{"formula": "hexagonal AlN", "sg": "P63mc", "case": "wurtzite structure, in biaxial tension in (0001), equal strains in the plane, free along its normal", "xc": "r2SCAN", "relative volume change at 7.5% biaxial strain [%]": 8.1, "relative volume change at 7.8% biaxial strain [%]": 7.4, "relative volume change at 8% biaxial strain [%]": -4.8}
{"formula": "Si", "sg": "Fd-3m", "case": "in uniaxial strain normal to (110), lateral lattice held", "xc": "r2SCAN", "ΔV/V_0 at 1.2% tensile strain [%]": 1.2, "ΔV/V_0 at 3% tensile strain [%]": 3.0, "ΔV/V_0 at 6% tensile strain [%]": 6.0, "ΔV/V_0 at 9% tensile strain [%]": 9.0, "ΔV/V_0 at 12% tensile strain [%]": 12.0, "ΔV/V_0 at 15% tensile strain [%]": 15.0}